Calculated properties

With r²SCAN+rVV10, we obtain for a single molybdenum adatom on Ru(0001) whose surface layer is a quarter W (remark: the added element's arrangement is assumed) a nearest Ru neighbor distance in the transition-state geometry of the most favorable hop of 2.23 Å, a Δz from the clean surface's topmost atom, at the saddle point of the hop with the lowest activation energy of 1.83 Å, a Bader charge at the saddle point of the lowest-barrier hop of 0.32 e and a size of the adatom's Hirshfeld spin moment at the activated state of the easiest hop of 0.00 μ_B.